Computed values

Compound & Symmetry & Case & Functional & Theoretical density [g/cm3] & Atomization energy per atom [eV atom⁻¹] & Electronic DOS g(E$_F$) [per eV per atom] \\
\hline
PaIr$_3$B$_2$ & P2/m, monoclinic & ISPIN = 1 & r2SCAN meta-GGA & 15.76 & 7.17 & 0.223 \\